near-interface oxygen vacancy in a-HfO$_{2}$/a-In$_{3}$GaZn$_{2}$O$_{8}$, 2.0 Å into the amorphous In3GaZn2O8 from interface 2, total charge +2, reaction: H in the O vacancy + H on a nearby anion → the vacancy + H2 by HSE06 (remark: one path at one site in one model; not checked against measurements) => forward barrier 1.32 eV, reverse barrier 0.15 eV, reaction energy (final less initial state) 1.17 eV
Si(001)/Si$_{2}$N$_{2}$O interface, Si dangling bond (backed by three Si, a centre of the Pb family) near the interface, 0.8 Å into the Si from interface 1, total charge 0, reaction: Si• + H2 → Si-H + H by HSE06 (remark: one path at one site in one model; the released atom ends up bonded, not free; an end point may not be fully relaxed; this method missed its lab check) => forward barrier 0.96 eV
unsaturated bond on a Si atom bonded to three C atoms, close to the interface of Al$_{2}$O$_{3}$ on 4H-SiC(0001), 0.8 Å into the 4H-SiC from interface 1, the Si face, (0001), of 4H-SiC against Al2O3, total charge +1, reaction: Si-H + H on an anion → bare Si + H2 by HISS (remark: one path at one site in one model; the same calculation in HSE06 missed its lab check) => forward barrier 1.80 eV, reverse barrier 0.09 eV, reaction energy (final less initial state) 1.71 eV
a regular In-O bond near the interface of amorphous SiO2 on amorphous InGaZnO4 (model 2), 0.4 Å into the amorphous SiO2 from interface 1, total charge 0, reaction: among the atoms of In-O + H2, a step that breaks H-H and forms In-H and O-H by r2SCAN+rVV10 (remark: one path at one site in one model; a more direct path may be much lower; not checked against measurements) => forward barrier 1.58 eV, reverse barrier 0.22 eV
an O vacancy near the interface of Hf0.5Zr0.5O2/SiO2 on Si(001), 0.1 Å into the amorphous Hf0.5Zr0.5O2 from interface 2, the first interface of SiO2 with Hf0.5Zr0.5O2, total charge +1, reaction: H in the O vacancy → the vacancy + H on a nearby anion by HISS (remark: one path at one site in one model; not checked against measurements) => forward barrier 2.02 eV
a regular Zn-O bond near the interface of amorphous Al2O3 on amorphous InGaZn4O7, 0.2 Å into the amorphous Al2O3 from interface 1, total charge 0, reaction: among the atoms of Zn-O + HF, a step that breaks Zn-O, O-H, O-Al, Al-O, Al-O, Al-O, Al-O and F-H and forms Ga-O, O-Al, O-Al, O-Al, Al-O, Al-F, Al-O, Al-O, Al-O, Al-F, Al-O and O-H by RPBE (remark: one path at one site in one model; a more direct path may be much lower; an end point may not be fully relaxed; more than one step, with one saddle converged; the path dips below its start; not checked against measurements) => forward barrier 0.26 eV
regular Si-O bond near the interface of SiO2 on the polar faces of 4H-SiC, 0.1 Å into the amorphous SiO2 from interface 1, the Si face, (0001), of 4H-SiC against SiO2, total charge 0, reaction: Si-O + H2 → Si-H + H-O by r2SCAN (remark: one path at one site in one model; the reactants have a lower arrangement; not checked against measurements) => forward barrier 1.26 eV, reaction energy (final less initial state) 0.48 eV
Si dangling bond (three Si back bonds) near the interface of HfO$_{2}$/SiO$_{2}$/Si(001), 0.6 Å into the Si from interface 4, the lower (001) face of Si against SiO2, total charge 0, reaction: Si• + HF → Si-F + H by LC-ωPBE (remark: one path at one site in one model; the released atom ends up bonded, not free; the reactants have a lower arrangement; not checked against measurements) => forward barrier 1.64 eV, reaction energy (final less initial state) 0.13 eV
O vacancy near the interface of SiO2 on relaxed Si0.25Ge0.75(001), 0.1 Å into the Si0.25Ge0.75 from interface 1, total charge 0, reaction: Si-Si + H2O → Si-OH + H-Si by r2SCAN+rVV10 (remark: one path at one site in one model; not checked against measurements) => forward barrier 2.07 eV, reverse barrier 1.78 eV, reaction energy (final less initial state) 0.29 eV
O vacancy near the interface of SiO$_{2}$ on Si$_{0.75}$Ge$_{0.25}$(001) at the in-plane lattice constant of Si, 0.1 Å into the amorphous SiO2 from interface 1, total charge 0, reaction: Si-Si + HF → Si-F + H-Si by HSE06 (remark: one path at one site in one model; not checked against measurements) => forward barrier 1.74 eV, reverse barrier 3.00 eV, reaction energy (final less initial state) -1.27 eV
N_2O≡Si dangling bond near the Si(001)/Si$_{4}$O$_{5}$N$_{2}$ interface, 4.1 Å into the amorphous Si4O5N2 from interface 1, total charge 0, reaction: Si-H + H2O → Si-OH + H2 by r2SCAN+rVV10 (remark: one path at one site in one model; an end point may not be fully relaxed; more than one step, with one saddle converged; not checked against measurements) => forward barrier 0.04 eV, reverse barrier 1.95 eV
regular Si-O bond near the interface of SiO2 on the polar faces of GaN, 1.3 Å into the amorphous SiO2 from interface 1, the Ga face, (0001), of GaN against SiO2, total charge 0, reaction: Si-O + H2O → Si-OH + H-O by HISS (remark: one path at one site in one model; an end point may not be fully relaxed; more than one step, with one saddle converged; not checked against measurements) => forward barrier 2.21 eV
regular network Al-O bond near the interface of a-Al$_{2}$O$_{3}$ with an a-ZrO$_{2}$ overlayer, 1.0 Å into the amorphous Al2O3 from interface 1, total charge 0, reaction: Al-O + H2 → Al-H + H-O by r2SCAN (remark: one path at one site in one model; not checked against measurements) => forward barrier 0.32 eV, reverse barrier 0.27 eV, reaction energy (final less initial state) 0.05 eV
V_S near the a-SiO$_{2}$/1L-MoS$_{2}$ interface, 1.5 Å into the monolayer MoS2 from interface 1, total charge +2, reaction: H in the S vacancy + H on a nearby anion → the vacancy + H2 by r2SCAN+rVV10 (remark: one path at one site in one model; the H2 is bound to the site; not checked against measurements) => forward barrier 0.27 eV, reverse barrier 0.08 eV, reaction energy (final less initial state) 0.19 eV
near-interface oxygen vacancy in a-Al$_{2}$O$_{3}$/a-In$_{3}$GaZn$_{2}$O$_{8}$, 2.4 Å into the amorphous In3GaZn2O8 from interface 2, total charge +2, reaction: H in the O vacancy + H on a nearby anion → the vacancy + H2 by HSE06 (remark: one path at one site in one model; not checked against measurements) => forward barrier 1.12 eV, reverse barrier 0.38 eV, reaction energy (final less initial state) 0.74 eV
Si dangling bond with back-bonds to two Si and one Ge near the interface between SiO$_{2}$ and Si$_{0.5}$Ge$_{0.5}$(001) pseudomorphic to Si, 0.8 Å into the Si0.5Ge0.5 from interface 2, total charge 0, reaction: Si• + H2O → Si-OH + H by r2SCAN (remark: one path at one site in one model; the released atom ends up bonded, not free; not checked against measurements) => forward barrier 1.04 eV, reverse barrier 1.65 eV, reaction energy (final less initial state) -0.60 eV